First-principles data

crystal; space group; case; theory; remark; result
W₂GeSi₃; Amm2, orthorhombic; -; PET-OMat-S (machine-learned potential); without LO-TO splitting; ω_max(Γ) 402 1/cm
LaYTa2O8; P2; Sn substituting for Ta (site 2 of 2), 1 in 4; DFT-LDA; -; "lattice parameter a 5.172 Å; b lattice parameter 5.513 Å; c 5.342 Å; mean dopant–neighbour distance over the 6 closest atoms 2.089 Å; lattice volume change on a per-atom basis 0.563 %"
Mg14MoGa; Amm2; neutral Mg vacancy (site 4 of 7), 32-atom cell; DFT-LDA; -; near-Fermi-level density of states (DOS, window half-width ≈ 0.4 eV) 0.510 states/eV per atom
Heusler LiPd2Ga; Fm-3m; (110) surface, 10.5 Å film; DFT (PBEsol); -; near-Fermi-level density of states (DOS, window half-width ≈ 0.2 eV) 0.349 states/eV per atom
TaVO₅; Pmn2₁, orthorhombic; (100) facet, 9.4 Å film; revPBE; -; electron affinity χ 4.63 eV
Al₄As₂PSb; Pm, monoclinic; neutral antisite aluminum on the arsenic sublattice (AlAs) (site 1 of 2), 32-atom cell; DFT (PBE); -; "mean outward relaxation of the nearest neighbours around the defect 0.038 Å; greatest distance moved by any host atom 0.395 Å"
B1 rubidium bromide; -; (110) facet, 7.3 Å film; DFT (PBEsol); -; electron affinity χ 1.73 eV
CoAl2; P-3m1; neutral Al-on-Co antisite, 27-atom cell; DFT (PBEsol); -; "mean outward relaxation of the nearest neighbours around the defect 0.166 Å; greatest distance moved by any host atom 0.174 Å"